Simulation summary

## Bi8Se7 (P-3m1)
r2SCAN+rVV10 results
per-atom electron population of the occupied Bi(6s) states: 1.9
Bi 6s-band center vs. E_F (occupied states): -10.93 eV
per-atom electron population of the occupied Bi(6p) states: 2.6
per-atom electron population of the occupied Se(4p) states: 4.5
Se 4p-band center vs. E_F (occupied states): -3.33 eV

## Mn2Pd7Au2 (Imm2, no. 44)
DFT (r2SCAN) results
per-atom electron population of the occupied Mn(3d) states: 5.4
Mn 3d-band center vs. E_F (occupied states): -2.90 eV
per-atom electron population of the occupied Pd(4d) states: 9.4
Pd 4d-band center vs. E_F (occupied states): -2.37 eV
per-atom electron population of the occupied Au(5d) states: 9.7
Au 5d-band center vs. E_F (occupied states): -4.14 eV

## CuAgGa (C2/m, no. 12)
DFT (r2SCAN) results
per-atom electron population of the occupied Cu(3d) states: 9.7
Cu 3d-band center vs. E_F (occupied states): -3.42 eV
per-atom electron population of the occupied Ag(4d) states: 9.8
Ag 4d-band center vs. E_F (occupied states): -5.19 eV
per-atom electron population of the occupied Ga(4s) states: 1.3
Ga 4s-band center vs. E_F (occupied states): -6.56 eV

## PbTiO3 (R-3, no. 148)
DFT (r2SCAN) results
per-atom electron population of the occupied O(2p) states: 4.9
centroid of the occupied O 2p PDOS (E_VBM = 0): -2.84 eV

## Fr2PuO4 (I4/mmm, no. 139)
r2SCAN+U results
per-atom electron population of the occupied Pu(6d) states: 1.7
centroid of the occupied Pu 6d PDOS (E_VBM = 0): -3.71 eV
per-atom electron population of the occupied Pu(5f) states: 4.7
centroid of the occupied Pu 5f PDOS (E_VBM = 0): -2.13 eV
per-atom electron population of the occupied O(2p) states: 4.6
centroid of the occupied O 2p PDOS (E_VBM = 0): -2.45 eV

## KCdPS4 (P21/m, no. 11)
r2SCAN+rVV10 results
per-atom electron population of the occupied K(3p) states: 6.0
centroid of the occupied K 3p PDOS (E_VBM = 0): -13.09 eV
per-atom electron population of the occupied Cd(4d) states: 10
centroid of the occupied Cd 4d PDOS (E_VBM = 0): -7.74 eV
per-atom electron population of the occupied P(3p) states: 2.8
per-atom electron population of the occupied S(3p) states: 4.8

## MgRhAg2 (P4/mmm, no. 123)
DFT (r2SCAN) results
per-atom electron population of the occupied Rh(4d) states: 8.8
Rh 4d-band center vs. E_F (occupied states): -1.38 eV
per-atom electron population of the occupied Ag(4d) states: 9.8
Ag 4d-band center vs. E_F (occupied states): -4.75 eV

## Zr2Ta3Ge4 (P21/c, no. 14)
DFT (r2SCAN) results
per-atom electron population of the occupied Zr(4d) states: 3.1
Zr 4d-band center vs. E_F (occupied states): -2.75 eV
per-atom electron population of the occupied Ta(5d) states: 4.2
Ta 5d-band center vs. E_F (occupied states): -2.98 eV
per-atom electron population of the occupied Ge(4s) states: 1.3
Ge 4s-band center vs. E_F (occupied states): -10.07 eV

## Ru4Rh3Pt2 (C2/m, no. 12)
DFT (r2SCAN) results
per-atom electron population of the occupied Ru(4d) states: 7.1
Ru 4d-band center vs. E_F (occupied states): -3.13 eV
per-atom electron population of the occupied Rh(4d) states: 8.1
Rh 4d-band center vs. E_F (occupied states): -3.19 eV
per-atom electron population of the occupied Pt(5d) states: 8.8
Pt 5d-band center vs. E_F (occupied states): -4.13 eV

## Ca3Pd2Pt7 (R-3m, no. 166)
DFT (r2SCAN) results
per-atom electron population of the occupied Pd(4d) states: 9.4
Pd 4d-band center vs. E_F (occupied states): -2.62 eV
per-atom electron population of the occupied Pt(5d) states: 9.1
Pt 5d-band center vs. E_F (occupied states): -3.35 eV

## ZrFeGe3 (Pbcm, no. 57)
DFT (r2SCAN) results
per-atom electron population of the occupied Zr(4d) states: 3.2
Zr 4d-band center vs. E_F (occupied states): -2.38 eV
per-atom electron population of the occupied Fe(3d) states: 6.8
Fe 3d-band center vs. E_F (occupied states): -2.74 eV
per-atom electron population of the occupied Ge(4s) states: 1.4
Ge 4s-band center vs. E_F (occupied states): -8.67 eV

## Sc8PdIn3 (P63mc, no. 186)
DFT (r2SCAN) results
per-atom electron population of the occupied In(5p) states: 2.9
In 5p-band center vs. E_F (occupied states): -2.06 eV

## cubic perovskite MgCoH3
DFT (r2SCAN) results
per-atom electron population of the occupied Co(3d) states: 8.2
centroid of the occupied Co 3d PDOS (E_VBM = 0): -1.70 eV
per-atom electron population of the occupied H(1s) states: 1.4
centroid of the occupied H 1s PDOS (E_VBM = 0): -6.23 eV

## LaMgCu17 (R3m, no. 160)
DFT (r2SCAN) results
per-atom electron population of the occupied La(5d) states: 2.5
La 5d-band center vs. E_F (occupied states): -3.21 eV
per-atom electron population of the occupied La(4f) states: 0.2
La 4f-band center vs. E_F (occupied states): -2.45 eV
per-atom electron population of the occupied Cu(3d) states: 9.8
Cu 3d-band center vs. E_F (occupied states): -3.16 eV

## CaMg5Bi4 (P-3m1)
r2SCAN+rVV10 results
per-atom electron population of the occupied Bi(6s) states: 1.8
centroid of the occupied Bi 6s PDOS (E_VBM = 0): -10.88 eV
per-atom electron population of the occupied Bi(6p) states: 4.9
centroid of the occupied Bi 6p PDOS (E_VBM = 0): -2.32 eV

## CsRb2GaBi2 (Ibam, no. 72)
r2SCAN+rVV10 results
per-atom electron population of the occupied Ga(4p) states: 2.0
per-atom electron population of the occupied Bi(6s) states: 1.7
centroid of the occupied Bi 6s PDOS (E_VBM = 0): -9.99 eV
per-atom electron population of the occupied Bi(6p) states: 4.1
centroid of the occupied Bi 6p PDOS (E_VBM = 0): -1.13 eV

## EuAu (Pnma)
DFT (r2SCAN) results
per-atom electron population of the occupied Eu(5d) states: 1.6
Eu 5d-band center vs. E_F (occupied states): -2.70 eV
per-atom electron population of the occupied Eu(4f) states: 6.9
Eu 4f-band center vs. E_F (occupied states): -0.39 eV
per-atom electron population of the occupied Au(5d) states: 9.6
Au 5d-band center vs. E_F (occupied states): -4.84 eV

## Rb3NbBr8 (P63mc, no. 186)
r2SCAN+rVV10 results
per-atom electron population of the occupied Rb(4p) states: 6.0
centroid of the occupied Rb 4p PDOS (E_VBM = 0): -9.86 eV
per-atom electron population of the occupied Nb(4d) states: 3.6
per-atom electron population of the occupied Br(4p) states: 5.4
centroid of the occupied Br 4p PDOS (E_VBM = 0): -2.13 eV

## Ba2Ag2In (P4/mbm, no. 127)
DFT (r2SCAN) results
per-atom electron population of the occupied Ba(5p) states: 6.0
Ba 5p-band center vs. E_F (occupied states): -14.07 eV
per-atom electron population of the occupied Ag(4d) states: 9.9
Ag 4d-band center vs. E_F (occupied states): -4.98 eV
per-atom electron population of the occupied In(5s) states: 1.7
In 5s-band center vs. E_F (occupied states): -4.96 eV

## Co2MnGe (Fm-3m)
DFT (r2SCAN) results
per-atom electron population of the occupied Ge(4p) states: 3.3
Ge 4p-band center vs. E_F (occupied states): -4.65 eV

## Zr3NiPtAuAl3 (P-6)
DFT (r2SCAN) results
per-atom electron population of the occupied Au(5d) states: 9.4
Au 5d-band center vs. E_F (occupied states): -5.64 eV
per-atom electron population of the occupied Al(3p) states: 2.5
Al 3p-band center vs. E_F (occupied states): -3.15 eV

## Ca2RhP (R3m, no. 160)
r2SCAN+rVV10 results
per-atom electron population of the occupied Rh(4d) states: 8.7
Rh 4d-band center vs. E_F (occupied states): -2.70 eV
per-atom electron population of the occupied P(3p) states: 4.2
P 3p-band center vs. E_F (occupied states): -3.77 eV

## NaHg (Cmcm)
DFT (r2SCAN) results
per-atom electron population of the occupied Hg(5d) states: 10
Hg 5d-band center vs. E_F (occupied states): -7.62 eV

## BaMgAgGe2 (I-4m2)
DFT (r2SCAN) results
per-atom electron population of the occupied Ba(5p) states: 6.0
Ba 5p-band center vs. E_F (occupied states): -13.47 eV
per-atom electron population of the occupied Ag(4d) states: 9.8
Ag 4d-band center vs. E_F (occupied states): -4.89 eV
per-atom electron population of the occupied Ge(4s) states: 1.6
Ge 4s-band center vs. E_F (occupied states): -8.36 eV